Calculated properties

an additional silver atom in the amorphous TiB2 matrix (starting positions at the largest voids, after relaxation, mean over sites) was studied in PBEsol on r2SCAN geometries (remark: not checked against measurements; a learned potential made the glass; the glass settled further at some sites), where its solution energy referenced to bulk Ag equals 1.03 eV.

The reaction I* + H* → HI(g) (recombinative desorption) at facing atoms of two dimer rows (Si-I and Si-H) on otherwise adsorbate-free Si(001)-(2×1) (cell cross-section 2.36 nm² parallel to the surface) was studied in r2SCAN+rVV10 (remark: this method missed its lab check on barriers; a spin crossing wasn't calculated; a state with two lone dangling bonds may have a lower, spin-polarized form; no saddle was found), where its activation energy barrier (Ea) equals 2.86 eV.

The reaction O-H* + HfCl4 → O-HfCl3* + HCl (first ligand exchange) on hydroxylated m-HfO2(-111) with 2.3 terminal OH, 2.3 bridging OH and 2.3 H2O per nm² (calculated in a cell of 1.31 square nanometers) was studied in rev-vdW-DF2//r2SCAN+rVV10 (remark: r2SCAN+rVV10 missed its lab check on barriers; a higher saddle may lie on the way; other bonds change too; the products lie above the transition state; the saddle covers only part of the step; the saddle may be that of another motion), where its E(TS) − E(adsorbed reactants) equals 0.68 eV and its barrier height measured from the separated reactants equals -1.69 eV.

a single Pt adatom on bare InP(110) (including any reaction with the surface) was studied in rev-vdW-DF2 (remark: the same calculation in r2SCAN+rVV10 missed its lab check; an atom lies within the surface; it reacts with the surface, and a lower structure may well be missing; the program warned about an electronic state), where its binding energy relative to the free atom (positive = bound) equals 5.78 eV.

a bilayer of WSiGeN4 (N-Si-N-W-N-Ge-N from the bottom) on MoSi2N4 in AbBcBbA CaAbAaC stacking (anion positions in capital letters, lowest plane first, strained to remove the lattice mismatch) was studied in rev-vdW-DF2 (remark: not checked against measurements), where its energy difference from the AbBcBbA BcCaCcB stacking equals -0.04 meV per unit cell, its distance from the top atomic plane of the lower layer to the bottom atomic plane of the upper layer equals 2.993 Å, its electrostatic potential difference (vacuum above minus vacuum below) equals -699.0 mV, its frequency of the shearing vibration between rigid layers equals 16.3 cm-1 and its rigid-layer LBM frequency equals 29.2 cm-1.

atomic H adsorbed on Si-terminated NbSi2(10-12) precovered with 13.7 Si per nm² (1.53 nm² cell) was studied in optB88-vdW//rev-vdW-DF2 (remark: the same calculation in rev-vdW-DF2 missed its lab check on clean surfaces; the layer has a lower arrangement that the search missed), where its reaction energy of formation from gaseous H2 equals -0.49 eV and its ΔE_ads relative to the clean surface (positive = weaker adsorption) equals -0.07 eV.

The reaction SiH2Cl* → SiH2* + Cl* (decomposition of an adsorbed fragment; the group's Cl moves to a surface Si atom that is three or more bonds from its site, and its Si atom bonds to a surface Si atom that is two bonds from its site) at the two atoms of one dimer (Si-SiH2Cl and Si-Cl) on otherwise clean Si(001)-2×1 with one P atom replacing the atom at the nearest equivalent top site not bonded to the site (cell cross-section 2.36 nm² parallel to the surface) was studied in HSE06-D3(BJ)//r2SCAN+rVV10 (remark: not checked against measurements; the reference surface relaxed to a lower form), where its ΔE_rxn, product at the best site found equals -0.76 eV.

Within r²SCAN, an O atom (bonded to 1 In, 1 Ga and 1 Zn; 2.70 Å from the defect) at an O vacancy (charge +2; the missing O was bonded to 1 In, 2 Ga and 1 Zn; nearest metals In at 2.2 Å, Ga at 2.3 Å, Ga at 2.3 Å, Zn at 2.4 Å and Ga at 3.2 Å) in amorphous In-Ga-Zn oxide (In:Ga:Zn = 1:2:1) (remark: such values missed their lab check; a learned potential made the glass; includes a lasting rearrangement of the glass) is found to have a ¹⁷O quadrupole coupling constant (C_Q) of 5.85 MHz and an electric-field-gradient (EFG) asymmetry η of 0.43.

An N atom (in C2H6N; bonded to 2 C, and to 2 Cu of the surface; one of 2 alike) of the adsorbed product of the step Ti(NMe2)3* → Ti(NMe2)2* + NMe2* (earlier: Ti(NMe2)4 dissociates at its bond to NMe2) on clean Cu(111) surface (coverage 1.14 × 10¹⁴ cm⁻²) was studied in r2SCAN ΔSCF on r2SCAN+rVV10 geometries (remark: its lab check passed, but had no case like this; the product may have lower forms), where its N 1s BE (vs. EF, one-point calibration to experiment) equals 397.74 eV.

Within r2SCAN on HSE06 geometries, the H_i-Mg_C complex in carbon (Fd-3m, #227) (charge +1, spin 1, about C3v symmetry, nucleus: H with 1 C at 1.01 Å and 1 Mg at 1.58 Å, part of the defect, 2.22 Å from the atom with the most spin) is found to have an isotropic hyperfine constant a of the ¹H nucleus of 1.77 MHz, a ¹H anisotropic hyperfine constant b (A∥ = a + 2b) of -0.06 MHz and a N↑ − N↓ in the atom's Voronoi cell of 0.038 electrons.

Within DD-PBE0 on HSE06 geometries, a Ni_Y center in C-type yttrium oxide (charge -1, spin 1, on the Y site with 6 O at a mean 2.28 Å, about S6 symmetry, nucleus: Y with 6 O at 2.22 to 2.36 Å, 3.97 Å from the atom with the most spin, mean of 6 alike) (remark: hardly checked against measurements for such a metal; the isotropic part lacks core polarization) is found to have an isotropic hyperfine constant a of yttrium-89 of -0.38 MHz and an axial component b of the ⁸⁹Y hyperfine tensor (where A∥ = a + 2b) of -0.08 MHz.

An O atom (bonded to 3 Ga; 2.86 Å from the defect) at an O vacancy (charge 0; the missing O was bonded to 3 Ga; nearest metals Ga at 1.7 Å, Ga at 1.7 Å, Ga at 2.1 Å, Ga at 3.1 Å and Ga at 3.2 Å) in amorphous Ga2O3 was studied in r²SCAN (remark: such values missed their lab check; a learned potential made the glass), where its ¹⁷O quadrupole coupling constant (C_Q) equals 5.67 MHz and its electric-field-gradient (EFG) asymmetry η equals 0.27.

A C atom (bonded to 1 C at 1.53 Å and 3 Si at 1.94 to 1.99 Å; 1.7 Å from the defect's centre; 5.4 Å into the 4H-SiC from the interface) at a Si vacancy (charge +2; 5.3 Å into the 4H-SiC from the interface) in a stack of SiO2/4H-SiC(11-20) was studied in r2SCAN ΔSCF on HSE06 geometries (remark: atoms' shifts narrowly missed their lab check; one small model of the interface; atoms move off their sites), where its C 1s binding energy shift with respect to the average in the interior of defect-free 4H-SiC equals 1.72 eV.

Within ωB97M-V/SMD//B3LYP-D4, aqueous Sn–N bond cleavage by HF and H3O⁺ in the Sn(OH)3-NHSn(OH)3 cluster model of an oxidized tin nitride surface (3 more waters included explicitly, 1 mol dm⁻³ etchant with its components already associated, metal first takes up the new ligand) (remark: this method missed its lab check; the metal has fewer neighbors than in many solids, so may react far more easily than its film; the metal may hold too few waters; ωB97M-V's barriers on metals are below measured ones; forms with a further bridge, which can be much lower, were left out) is found to have a gas-phase ΔEel part of the activation Gibbs energy at 25 °C of 123.8 kJ/mol, a continuum solvation correction ΔΔG_solv to the free-energy barrier at 25 °C of -39.6 kJ/mol, a zero-point energy contribution to the Gibbs free energy of activation at 25 °C of -4.9 kJ/mol and an entropic contribution (−TΔS‡) to the Gibbs free energy of activation at 25 °C of 2.5 kJ/mol.

Within G0W0@ωB97X-D3(BJ)//ωB97X-D3(BJ), gaseous MgMe2 (name: dimethylmagnesium) (remark: not checked against measurements) is found to have a binding energy of the occupied level numbered 2 from the HOMO, degenerate sets counted once of 10.3 eV, a binding energy of the occupied level numbered 3 from the HOMO, degenerate sets counted once of 13.2 eV and a binding energy of the occupied level numbered 4 from the HOMO, degenerate sets counted once of 21.1 eV.

Within RPBE//rev-vdW-DF2, OH* on CN-precovered Ir(111), 6.8 CN nm⁻² (1.03 nm² of surface per periodic cell) (remark: the same calculation in rev-vdW-DF2 missed its lab check on clean surfaces; the layer rearranges into a higher form than its reference, and a lower one may exist; the search may have missed a lower arrangement of the layer) is found to have a formation energy relative to H2O(g) and H2(g) of 0.77 eV and a ΔE_ads relative to the clean surface (positive = weaker adsorption) of 0.10 eV.

Within r2SCAN+rVV10//rev-vdW-DF2, *CH3CHOH → *CH3COH + *H over Pt(111) (remark: not checked against measurements) is found to have an energy of reaction with all species adsorbed separately of -0.54 eV.

Within RPBE on r2SCAN geometries, a Pd_Si center in cobalt disilicide (Fm-3m, #225) (remark: not checked against measurements) is found to have a solution energy of Pd relative to bulk Pd and bulk Si of 1.16 eV.

Within CCSD(T)//ωB97X-D3(BJ), the gas-phase dissociation Si(CH2SiMe3)Cl3 → SiCl3 + CH2SiMe3 (remark: not checked against measurements) is found to have a bond dissociation energy (BDE) at 0 K of 4.10 eV.

Within r2SCAN+rVV10, an N atom (in C8H24N4Ta; bonded to 2 C and Ta, and to In of the surface) of the adsorbed product of the step O-H* + Ta(NMe2)5 → O-Ta(NMe2)4* + HNMe2 on bixbyite-phase In2O3(111) after hydroxylation, with 3.4 OH/nm² in bridging positions (coverage 0.56 × 10¹⁴ cm⁻²) (remark: the product may have lower forms) is found to have a d_min(N–C) of 1.46 Å, a maximum bond distance r_max(N–C) of 1.47 Å, a nitrogen–tantalum bond length of 2.30 Å, an adsorbate–surface N–In bond length of 2.36 Å and a height above the topmost non-hydrogen atom of the adsorbate-free surface of 0.8 Å.

The Ge_Si-B_Si complex in 4H-silicon carbide (P6_3mc, #186) (4H polytype, charge 0, spin 1/2, on the hexagonal site of Si and the hexagonal site of Si, about C1 symmetry, nucleus: Si with 4 C at 1.86 to 1.90 Å, 1.86 Å from the atom with the most spin) was studied in r2SCAN on HSE06 geometries, where its N↑ − N↓ in the atom's Voronoi cell equals 0.004 electrons.

Within PBE0-D3(BJ)//ωB97X-D3(BJ), the gas-phase dissociative electron attachment e⁻ + TiCl3(hfac) → TiCl3⁻ + hfac (hfac: hexafluoroacetylacetonato) (remark: not checked against measurements) is found to have a thermochemical threshold at 0 K of 1.66 eV.

Within r2SCAN+rVV10, the band of the symmetric C-H stretch of CH3 bonded to C (2 modes per cell) at the reacting site after the step O-H* + Hf(MeCp)2Me(OMe) → O-Hf(MeCp)2Me* + MeOH on (101)-oriented alpha-cristobalite SiO2 with 4.9 Q3 Si-OH surface sites per nm² (cell covering 1.6 square nanometres) (remark: not checked against measurements; the product may have lower forms) is found to have an infrared intensity I⊥ (per cell, field perpendicular to the surface plane) of 0.4 km/mol.

An In atom (with a share of the trapped electrons; neighbours O at 2.09, 2.13, 2.15, 2.59 and 2.64 Å; nearest metal Ga at 2.57 Å; 3.07 Å from the defect) at an O vacancy holding one H (charge -1; as H on metal; the missing O was bonded to 1 In and 3 Ga; nearest metals Ga at 1.4 Å, Ga at 2.0 Å, Ga at 2.3 Å, In at 3.1 Å and Ga at 3.3 Å) in indium gallium oxide (amorphous, 1 In per 2 Ga) was studied in r²SCAN (remark: such values missed their lab check, which had only other elements; a learned potential made the glass; metals trap two of the electrons, and in HSE06 such forms are almost never as stable as charge +1), where its C_Q(¹¹⁵In) equals 380 MHz and its electric-field-gradient (EFG) asymmetry η equals 0.54.